First-principles data

With GGA-PBEsol, we obtain for a neutral vacancy on the Mn sublattice (V_Mn) in orthorhombic Ba2MnS3 [#62] (supercell size: 48 atoms) (remark: not the ground state) a net μ_spin per cell of 33 μB and a largest local spin magnetic moment μ_spin of 3.984 μB.
With r2SCAN+rVV10, we obtain for As substituting for Se (As_Se) in orthorhombic SrLaAgSSe2 [#63] (site fraction 1/12) (remark: doubtful) a net μ_spin per cell of 0.333 μB and a largest local spin magnetic moment μ_spin of 0.121 μB.
Calculations on P substituting for S in Cd4MnS4Se [I-4] (25% P) with GGA-PBEsol yield a net μ_spin per cell of 4 μB and a largest local spin magnetic moment μ_spin of 3.477 μB.
Calculations on a neutral vacancy on the In sublattice (V_In) (site 2 of 6) in triclinic In6Al2P5As3 [#1] (supercell size: 32 atoms) with TM (remark: doubtful: the moment doesn't fit the electron count, so bands are partly filled on this k-mesh) yield a net μ_spin per cell of 1.556 μB and a largest local spin magnetic moment μ_spin of 0.238 μB.
Calculations on a neutral vacancy on the La sublattice (V_La) in rhombohedral La6UO12 [#148] (supercell size: 38 atoms) with r²SCAN yield a net μ_spin per cell of 3 μB and a largest local spin magnetic moment μ_spin of 0.746 μB.
With vdW-DF2, we obtain for As substituting for Se in LiH2SeI [Pmma] (1 in 8) a net μ_spin per cell of 0.999 μB and a largest local spin magnetic moment μ_spin of 0.367 μB.
Calculations on Sb substituting for Mo (Sb_Mo) in wolframite-type nickel molybdate [#13] (site fraction 1/4) with r2SCAN+rVV10 (remark: not the ground state) yield a net μ_spin per cell of 7 μB and a largest local spin magnetic moment μ_spin of 1.616 μB.
With r²SCAN, we obtain for C substituting for N in RaHN [I4mm] (1 in 8) a net μ_spin per cell of 1 μB and a largest local spin magnetic moment μ_spin of 0.393 μB.
Calculations on Ca substituting for Na (Ca_Na) in trigonal Na2LiRhH6 [#164] (site fraction 1/6) with r²SCAN (remark: doubtful) yield a net μ_spin per cell of 0.106 μB and a largest local spin magnetic moment μ_spin of 0.011 μB.
With r2SCAN+D3(BJ), we obtain for As substituting for S (As_S) (site 3 of 4) in monoclinic Ca2GeS4 [#4] (site fraction 1/16) a net μ_spin per cell of 1 μB and a largest local spin magnetic moment μ_spin of 0.388 μB.
Calculations on Ba substituting for Cs (Ba_Cs) in trigonal Cs2CoS2F [#164] (site fraction 1/8) with GGA-PBEsol yield a net μ_spin per cell of 0.999 μB and a largest local spin magnetic moment μ_spin of 0.536 μB.
With GGA-PBEsol, we obtain for a neutral vacancy on the Ga sublattice (V_Ga) (site 1 of 3) in tetragonal Ga2AlN3 [#115] (supercell size: 48 atoms) (remark: doubtful: the cell, or its vacuum, may be too small for this result) a net μ_spin per cell of 1 μB and a largest local spin magnetic moment μ_spin of 0.367 μB.
Calculations on a neutral vacancy on the Mg sublattice (V_Mg) in monoclinic MgCoF5 [#15] (supercell size: 28 atoms) with MS0 (remark: not the ground state; doubtful: the moment doesn't fit the electron count, so bands are partly filled on this k-mesh) yield a net μ_spin per cell of 15.15 μB and a largest local spin magnetic moment μ_spin of 3.294 μB.
With r2SCAN+rVV10, we obtain for a neutral vacancy on the K sublattice (V_K) in cubic K2NiPbN6O12 [#202] (supercell size: 44 atoms) a net μ_spin per cell of 3 μB and a largest local spin magnetic moment μ_spin of 1.286 μB.
With r²SCAN, we obtain for Li substituting for Ni (6-fold site) in Ni2Mo3O8 [P63mc] (1 in 4) a net μ_spin per cell of 7 μB.
With r2SCAN+D3(BJ)-ATM, we obtain for orthorhombic Cd6Hg2PS7 [#35] (pair in the middle configuration) (remark: doubtful: the moment doesn't fit the electron count, so bands are partly filled on this k-mesh) a net μ_spin per cell of 0.741 μB and a largest local spin magnetic moment μ_spin of 0.163 μB.